DFT results

r2SCAN+rVV10 gives BaSrZnP2 (#36) (at 600 K) a wavenumber below which vibrational modes carry 50% of the heat current of 42 1/cm and a wavenumber below which vibrational modes carry 90% of the heat current of 130 1/cm.
r2SCAN predicts that Lu3CuO6 (#2) (at 600 K) has a wavenumber below which vibrational modes carry 50% of the heat current of 45 1/cm and a wavenumber below which vibrational modes carry 90% of the heat current of 177 1/cm.